crystal  case  functional  remark  onset energy of the oxygen K-edge NEXAFS spectrum at the 0.25 Mb level [eV]  centroid energy of the O K-edge absorption spectrum between 528 and 548 eV [eV]  O K-edge XANES peak energy (peak 1 of 6) [eV]  O K-edge photoabsorption peak location (no. 2 of 6) [eV]  photon energy at the 3rd of 6 O K-edge absorption maxima [eV]  photon energy of the 4th of 6 absorption maxima at the oxygen K edge [eV]
low-density a-InGaZnO$_4$ model with ρ = 4.75 g·cm⁻³  O atom (neighbours Ga at 1.82 Å (which has 4 O), In at 2.10 Å (4 O), In at 2.23 Å (5 O); 3.16 Å from the defect) at an O vacancy (charge +2; the missing O was bonded to 1 In and 2 Zn; nearest metals In at 2.3 Å, Zn at 2.5 Å, Zn at 2.8 Å, Ga at 3.2 Å and Ga at 3.4 Å), 1 eV broadening, energy scale calibrated to ZnO's measured peak  LAK with a full core hole on r²SCAN geometries  such values missed their lab check; a learned potential made the glass  530.32  538.12  530.6  532.3  533.8  538.2